Simulation summary

In2Al2NAs3 (Pm), -1.2% uniaxial strain along [100] | LDA | distance from As to its farthest first-shell neighbor: 2.644 Å | mean ε_trans: 0.423 %
As2Sb2SeTe5 (Pm), +0.5% biaxial strain in the (001) plane | PBE+D3(BJ) | distance from As to its farthest first-shell neighbor: 3.087 Å | strain perpendicular to the (001) plane: -0.508 %